Computed values

Formula  Symmetry  Method  Clamped-ion B under isotropic strain [GPa]
Ti5Si3  P63/mcm  r²SCAN  154
TiAl<sub>3</sub>  I4/mmm, tetragonal  r²SCAN  115
IrAl  Pm-3m, cubic  r²SCAN  253